Crystal & Space group & Functional & Density [g/cm³] & Mean distance to the nearest neighbour [Å] & Lattice constant a [Å] & Lattice constant b [Å] & Lattice constant c [Å] & Β of the conventional cell [°] \\
\hline
Pb4CdSe3Te2 & Cm & PBE & 7.760 & 3.079 & 7.651 & 4.437 & 18.24 & 97.89 \\